4H-SiC (P63mc, #186), O_C-Ti_Si associate, 4H polytype, charge -1, spin 1/2, on the hexagonal site of C and the quasi-cubic site of Si, about Cs symmetry, nucleus: Si with 4 C at 1.85 to 1.89 Å, 2.93 Å from the atom with the most spin, mean of 2 alike by HSE06 (remark: the isotropic part lacks core polarization) -> ²⁹Si principal hyperfine coupling constant (smallest in magnitude) -21.3 MHz, ²⁹Si A-tensor principal component of second-largest magnitude -21.8 MHz, ²⁹Si principal hyperfine coupling constant of largest magnitude -24.0 MHz
diamond cubic Si (Fd-3m, #227), Au_Si-Te_Si associate, charge 0, spin 1/2, about Cs symmetry, nucleus: Si with 4 Si at 2.36 to 2.37 Å, 3.81 Å from the atom with the most spin, mean of 2 alike by HSE06 (remark: the isotropic part lacks core polarization) -> ²⁹Si principal hyperfine coupling constant (smallest in magnitude) -17.5 MHz, ²⁹Si A-tensor principal component of second-largest magnitude -19.1 MHz, ²⁹Si principal hyperfine coupling constant of largest magnitude -30.1 MHz